Computed values

formula, symmetry, method, volume per atom [Å3/atom]
tetragonal NiRh2YB, P4/mmm, r2SCAN+rVV10, 13.8